Computed values

crystal	space group	theory	remark	formation energy referenced to the P4/mmm phases of Ag6InSn and Au6InSn [meV per atom]
Ag7Au5In2Sn2	I-42m	DFT-LDA	doubtful: it includes the strain energy of another functional's geometry	-34.87